compound  space group  system  functional  remark  ¹³⁹La isotropic hyperfine coupling constant [MHz]  ¹³⁹La dipolar hyperfine term A_dip (A∥ = A_iso + 2A_dip) [MHz]
hexagonal La2O3  P-3m1  Sn on La's site, charge -2, spin 1/2, about C1 symmetry, nucleus: La with 7 O at 2.32 to 2.81 Å, 4.03 Å from the atom with the most spin, mean of 2 alike  r2SCAN on HSE06 geometries  this charge is never the stable one; the isotropic part lacks core polarization  19.2  2.39